crystal & symmetry & system & theory & remark & result \\
\hline
monoclinic InGaZnO$_{4}$ & P2/m & Mg$_\text{Zn}$–Li$_\text{Zn}$ center, Ga and Zn arranged in rows, defect charge 0, total spin 1/2, approximate point group C1 & r²SCAN on HSE06 geometries & - & net spin on all the Ga atoms -0.02 electrons; net spin on all the In atoms 0.00 electrons; net spin on all the Li atoms -0.01 electrons; net spin on all the Mg atoms 0.00 electrons; net spin on all the O atoms 1.01 electrons; net spin on all the Zn atoms 0.01 electrons \\
monoclinic Ga$_{2}$O$_{3}$ & - & V$_\text{Ga}$–S$_\text{O}$ center, defect charge 0, electron spin 1/2, Ga site with 4 Ga–O bonds averaging 1.84 Å and O site with 3 O–Ga bonds averaging 1.87 Å, symmetry approx. C1 & r²SCAN on HSE06 geometries & a lower, rearranged state exists & net spin on all the Ga atoms 0.03 electrons; net spin on all the O atoms 0.43 electrons; net spin on all the S atoms 0.53 electrons \\
monoclinic ZrO2 & P21/c & Ga on Zr's site next to Ta on Zr's site, charge -1, spin 1/2, about C1 symmetry & PBEsol on HSE06 geometries & - & net spin on all the Ga atoms 0.00 electrons; net spin on all the O atoms 0.28 electrons; net spin on all the Ta atoms 0.45 electrons; net spin on all the Zr atoms 0.27 electrons \\
cassiterite (SnO$_{2}$) & - & Ga$_\text{Sn}$–Ga$_\text{Sn}$ center, -1 charge state, S = 1/2, symmetry close to Cs & HSE06 & - & net spin on all the Ga atoms -0.01 electrons; net spin on all the O atoms 1.02 electrons; net spin on all the Sn atoms -0.01 electrons \\
hexagonal GaN & - & V$_\text{Ga}$–S$_\text{N}$ center, defect charge +1, electron spin 3/2, point symmetry close to C_3v & DD-PBE0 on HSE06 geometries & the ground state is unsure & net spin on all the Ga atoms 0.00 electrons; net spin on all the N atoms 2.89 electrons; net spin on all the S atoms 0.11 electrons \\
zinc-blende GaP & - & V$_\text{Ga}$–Te$_\text{P}$ center, defect charge +1, electron spin 3/2, point symmetry close to C_3v & DD-PBE0 on HSE06 geometries & the ground state is unsure & net spin on all the Ga atoms 0.29 electrons; net spin on all the P atoms 2.54 electrons; net spin on all the Te atoms 0.17 electrons \\
cubic MgO & Fm$\bar{3}$m & Ga$_\text{Mg}$–Ga$_\text{Mg}$ center, paramagnetic S = 1/2 center, net charge -1, roughly C2h geometry & PBEsol on HSE06 geometries & this charge is never the stable one & net spin on all the Ga atoms 0.48 electrons; net spin on all the Mg atoms 0.04 electrons; net spin on all the O atoms 0.48 electrons \\